* Sn5Ge3P8 in Cm, #8: r2SCAN+D3(BJ) ΔH_mix relative to GeP (R-3m) and SnP (R-3m) 25.48 meV atom⁻¹
* Al5GaPAs2Sb3 in Cm: hybrid DFT (HSE06) ΔEf -0.4 eV/atom
* CsNaSe in P4/nmm, #129, Hg_{Na}, 1 of 8 replaced: DFT-PBEsol substitutional energy 1.8 eV
* KZrTe2 in R3m, #160, (11-20) surface plane, 4.1 Å thick: optB88-vdW (remark: doubtful: the cell's symmetry or starting geometry may have kept it from a lower structure) N(E) within ~0.2 eV of EF 1.018 states/eV per atom